DFT results

DFT-r2SCAN gives Zr5CTe3 in Pnma a bulk elastic modulus of 53 GPa.
DFT-HSE06 predicts that Os2Te3Se in P21 has a calculated band gap of 0.50 eV.
r2SCAN+rVV10 predicts that FeW4N70F in P1 has a shear modulus of 6 GPa and a Young's modulus E of 16 GPa.
DFT-r2SCAN gives Al4Mn3La12BaS28 in P3 an enthalpy of formation of -2.07 eV/atom.